Calculated properties

compound, space group, case, method, remark, theoretical shear strength at the first true-stress peak [GPa], engineering shear strain at peak shear stress [%], change in ideal shear strength relative to the pure host [%]
Si, Fd-3m, "ordered As-for-Si substitution (1 per 16 Si sites), cell formula Si15As, SG F-43m, charge 0, shear plane (111), shear direction [11-2], other σij = 0", DFT (PBEsol), not checked against measurements; earlier instabilities weren't tested, 5.97, 31.5, -10.9